Simulation summary

Formula  Symmetry  Method  Bulk modulus K [GPa]
Ti₄C₂O  #12  DFT (r2SCAN)  193
Mg₈Pt₂Sn  #12  DFT (r2SCAN)  57
Au₄In₂BiSb  #139  DFT (r2SCAN)  77
W₃NiB₃  #63  DFT (r2SCAN)  352